| formula | symmetry | system | method | remark | result |
|---|---|---|---|---|---|
| HfN | Fm-3m, No. 225 | Sb diffusing by the vacancy mechanism, replacing nitrogen, with a nitrogen-site vacancy as its partner | DFT (r2SCAN) | this method missed its lab check | activation energy of diffusion at a fixed vacancy concentration 2.81 eV |
| monoclinic HfO2 | - | (F_i + Nb_Hf) complex, charge -2, spin 1, about C1 symmetry, nucleus: Hf with 7 O at 2.07 to 2.23 Å, 3.47 Å from the atom with the most spin | DD-PBE0 on HSE06 geometries | hardly checked against measurements for such a metal; the isotropic part lacks core polarization | isotropic component of the ¹⁷⁷Hf hyperfine tensor 6.33 MHz; dipolar ¹⁷⁷Hf hyperfine coupling constant T (A∥ = a_iso + 2T) 0.22 MHz |
| Ga2O3 in the amorphous state | - | O atom (neighbours Ga at 1.82 Å (which has 5 O), Ga at 1.92 Å (5 O), Ga at 1.98 Å (5 O); 2.2 Å from the defect) at an O vacancy (charge 0; the missing O was bonded to 3 Ga; nearest metals Ga at 1.4 Å, Ga at 1.5 Å, Ga at 2.8 Å, Ga at 3.2 Å and Ga at 3.3 Å), broadening of 1 eV, energy axis shifted so the ZnO peak matches experiment | r2SCAN with a full core hole | not checked against measurements; a learned potential made the glass | oxygen K-edge photoabsorption cross section at peak 1 of 3 1.44 Mb; O K-edge XANES peak height (absolute cross section, 2nd of 3 peaks) 0.72 Mb; O K-edge NEXAFS cross section at the 3rd of 3 maxima 0.70 Mb |
| cubic ZnS (F-43m) with Ga on 3.12% of the Zn sites (8.0×10²⁰ cm⁻³) | - | periodic array of neutral dopants, at the undoped r2SCAN lattice, no spin-orbit coupling | LAK on r2SCAN geometries | not checked against measurements | mean energy of the minority-spin Ga s level in the conduction band (above the valence band edge) 3.51 eV; bottom of the minority-spin Ga s level in the conduction band (above the valence band edge) 3.34 eV; top of the minority-spin Ga s level in the conduction band (above the valence band edge) 3.58 eV; filling of the minority-spin Ga s level in the conduction band 0.0 %; share on Ga of the minority-spin Ga s level in the conduction band 40 % |
| CH adsorbed on the mixed aluminum/nickel-terminated (110) face of NiAl already covered with 5.3 Al(CH3) species per square nanometer | - | periodic surface cell of 0.94 square nanometres | optB88-vdW//rev-vdW-DF2 | the same calculation in rev-vdW-DF2 missed its lab check on clean surfaces | formation energy ΔEf with respect to gaseous CH4 and H2 1.49 eV; weakening of adsorption relative to the clean surface (positive if weaker) 0.05 eV |
| antipolar Pbca phase of HfO2 with uncompensated oxygen vacancies at 1.56% of the oxygen sites | - | coherent with the polar phase's (001) plane at 0% biaxial strain, in its own energetically preferred orientation, Hf32O63 simulation cell | DFT (r2SCAN) | not checked against measurements | shortest pseudocubic lattice parameter 5.007 Å; intermediate-length cell edge in the pseudocubic setting 5.029 Å; maximum pseudocubic lattice parameter 5.244 Å |
| Nb diffusion along the Σ17 (530)[001] symmetric tilt grain boundary in bcc Mo | - | - | DFT (r2SCAN) | this method missed its lab check; may depend on the cell's width | activation energy in the easiest direction minus the bulk value -1.31 eV; difference between grain-boundary and bulk activation energies plus segregation energy (lowest-barrier direction) -1.51 eV |
| the aqueous cleavage of the Si-N bond of Si(NH2)2F-NHSiH3 (a cluster model of silicon nitride) by water (helped by H2SO4) | - | 3 further explicit waters, etchant at 1 mol/L, its parts already together, associative path | LC-ωPBE-D3(BJ)/SMD//B3LYP-D4 | this method missed its lab check | Gibbs energy change ΔG for forming the prereaction complex from the separated reactants at 25 °C -7.8 kJ mol⁻¹; Gibbs free energy of the first transition state (Si-O bond formation) relative to the separated reactants at 25 °C -0.7 kJ mol⁻¹ |